{"formula": "Rb4EuI6", "sg": "R-3c, no. 167", "xc": "r2SCAN+rVV10", "n-type DOS effective mass [m_0]": 0.24, "effective density of states in the conduction band at 300 K [cm⁻³]": 2.9e+18, "energy of the next same-spin conduction band above the lowest conduction band [eV]": 0.31, "energy separation to the opposite-spin conduction band minimum [eV]": 0.06, "density-of-states mass m_d* for holes [m_0]": 37, "VB effective density of states at 300 K [cm⁻³]": 5.7e+21}
{"formula": "C18H20CuN6O10", "sg": "P-1, no. 2", "xc": "r2SCAN+rVV10", "VB effective density of states at 300 K [cm⁻³]": 3.9e+20, "energy separation to the next valence band of the same spin [eV]": 0.68, "splitting between the highest spin-up and highest spin-down valence states [eV]": 0.39}
{"formula": "MgAu5", "sg": "C2/m, no. 12", "xc": "DFT-r2SCAN", "elastic constant C46 [GPa]": -8.6}
{"formula": "Cs2AgBr3Cl", "sg": "Amm2, no. 38", "xc": "r2SCAN+rVV10", "per-atom electron population of the occupied Cl(3p) states": 5.6, "DOS-weighted average of E − E_VBM over occupied Cl 3p states [eV]": -2.17}